DFT results

crystal	symmetry	case	method	remark	result
Co$_{2}$PdNi$_{5}$	R3m, no. 160	-	DFT (PBEsol)	-	net moment 0.85 μB per atom
Mg2Rh3In	P4/mmm	(101) surface, 11.9 Å film	DFT (PBEsol)	-	surface energy 1.94 J/m²
ZrTaSi	I4/mmm	(001) surface, 21.9 Å film	GAM	-	density of states within about 0.2 eV of the Fermi level 0.569 states/eV per atom
WTi$_{2}$VC$_{4}$	R$\bar{3}$m, no. 166	Va$_{\mathrm{C}}$ (q = 0) (next to 3 Ti and 3 V), relative to the pure elements, supercell of 32 atoms	HSE06 hybrid DFT	doubtful: it includes the strain energy of another functional's geometry	defect formation energy 0.45 eV
CoNiCu$_{2}$	P3m1, no. 156	-	vdW-DF-cx	-	density of states within about 0.4 eV of the Fermi level 0.787 states/eV per atom; spin polarisation near the Fermi level -35.16 %; largest spin moment on one atom 1.639 μB
Hf$_{2}$FePtSb$_{2}$	I$\bar{4}$2d, no. 122	(110) surface plane, film 6.6 angstroms in thickness	vdW-DF-cx	-	work function 3.95 eV
orthorhombic YNiO$_{3}$ perovskite	-	(100) surface plane, film 5.5 angstroms in thickness	HSE06 hybrid DFT	doubtful: it includes the strain energy of another functional's geometry	surface energy 1.13 J/m²
Ga$_{3}$Al$_{2}$B$_{3}$P$_{8}$	P222, no. 16	Vac$_{\mathrm{P}}$ (q = 0) (next to 1 B), 32 atoms per supercell	vdW-DF2	doubtful: the moment doesn't fit the electron count, so bands are partly filled on this k-mesh	calculated widest gap near the Fermi level 0.390 eV; calculated gap between filled and empty levels 0.000 eV
D019 WCo$_{3}$	-	vanadium dopant on a Co site, 1 of 18 replaced	r2SCAN meta-GGA	doubtful: it includes the strain energy of another functional's geometry	substitution energy 0.24 eV
Au$_{8}$Al	C2/m, no. 12	-	HISS	-	density of states within about 0.2 eV of the Fermi level 0.227 states/eV per atom
BaZn2Al	R3m	(11-20) surface, 8.7 Å film	sX-LDA	doubtful: it includes the strain energy of another functional's geometry	surface energy 0.66 J/m²
La$_{2}$Ir$_{3}$RhSi$_{4}$	P$\bar{4}$m2, no. 115	Ir$_{\mathrm{Rh}}$ (q = 0), relative to the pure elements, supercell of 40 atoms	DFT (PBEsol)	-	defect formation energy 0.12 eV
AgCuF$_{6}$	R$\bar{3}$, no. 148	-	HISS	-	calculated band gap 3.43 eV
Ca$_{2}$MoO$_{5}$	C2, no. 5	Na$_{\mathrm{Ca}}$, 1 of 8 replaced	DFT (PBEsol)	-	calculated gap between filled and empty levels 0.575 eV
Pd$_{3}$PtNi$_{4}$Ge$_{2}$Ti$_{2}$	I4mm, no. 107	-	r2SCAN meta-GGA	-	energy of formation -0.39 eV per atom
IrSiTe	P2$_{1}$/c, no. 14	(100) surface plane, film 17.3 angstroms in thickness	WC	-	calculated smallest direct gap 0.697 eV
Hf$_{7}$TiC$_{8}$	P4/mmm, no. 123	B$_{\mathrm{C}}$ (site 1 of 4), 1 of 16 replaced	r2SCAN meta-GGA	-	lattice constant a 4.620 Å; lattice constant c 9.228 Å; mean distance from the doped site to its 6 nearest neighbours 2.347 Å; change in volume per atom 0.646 %
Hf$_{3}$Ta$_{4}$C$_{7}$	P1, no. 1	Vac$_{\mathrm{C}}$ (q = 0) (site 5 of 7), 42 atoms per supercell	r²SCAN+D3(BJ)-ATM	-	density of states within about 0.4 eV of the Fermi level 0.253 states/eV per atom
Fe$_{5}$Co$_{6}$Al	-	(001)-cut slab, around 12 Å thick, {110} surface in the parent cubic setting, substitutional Cu on the outermost Co sites	DFT (PBEsol)	-	work function 4.98 eV
WNi7	P-6m2	Pt substituting for Ni (site 2 of 3), 1 in 21	HSE06 hybrid DFT	-	density of states within about 0.4 eV of the Fermi level 0.575 states/eV per atom
TiIrPt$_{2}$	P4/mmm, no. 123	-	TM	-	density of states within about 0.4 eV of the Fermi level 0.509 states/eV per atom
TaPd$_{5}$Al$_{4}$	P4/mmm, no. 123	-	DFT (PBEsol)	-	density of states within about 0.2 eV of the Fermi level 0.441 states/eV per atom
CoNi$_{4}$	I4/m, no. 87	-	PBEsol+DMFT	-	largest lasting moment of a d shell in the paramagnet 1.311 μB; largest instantaneous moment of a d shell 1.762 μB; mass enhancement of the quasiparticles 2.728
Cu$_{2}$InSn	Pmmn, no. 59	(100) surface plane, film 8.1 angstroms in thickness	r2SCAN meta-GGA	-	calculated band gap 0.00 eV
PtCu$_{2}$	P$\bar{3}$m1, no. 164	-	r2SCAN meta-GGA	-	volume 13.0 Å³ per atom
In2Ga5Sb7	R3m	neutral In vacancy (site 2 of 2), 42-atom cell, from the pure elements	SOGGA11	doubtful: it includes the strain energy of another functional's geometry	defect formation energy 0.78 eV
Co2Ag	P-3m1	(10-10) surface, 4.5 Å film	r2SCAN meta-GGA	-	mean distance to the nearest neighbour 2.443 Å; distance between the film's outermost nuclei 2.934 Å; shortest distance between two atoms 2.336 Å
pyrite-type PbO$_{2}$	Pa$\bar{3}$, no. 205	(001) surface plane, film 10.8 angstroms in thickness	HLE17	-	ionization potential 9.23 eV
CoCuO$_{3}$	R$\bar{3}$, no. 148	Vac$_{\mathrm{Co}}$ (q = 0), 40 atoms per supercell	r2SCAN meta-GGA	doubtful	net spin moment of the cell 15 μB
AgGeAsO5	C2/c	neutral Ge vacancy, 32-atom cell	HSE06 hybrid DFT	doubtful	calculated widest gap near the Fermi level 1.522 eV
B$_{2}$NP	P$\bar{4}$m2, no. 115	B$_{\mathrm{P}}$ (q = 0), relative to the pure elements, supercell of 64 atoms	r2SCAN meta-GGA	-	defect formation energy 1.11 eV
Co$_{2}$Cu$_{2}$Al	R$\bar{3}$m, no. 166	-	EAM (force field)	-	shear modulus (Hill average) 39.08 GPa; Young's modulus (Hill average) 104.7 GPa; elastic constant C11 172.9 GPa; elastic constant C12 80.72 GPa; elastic constant C13 66.43 GPa; elastic constant C33 202.9 GPa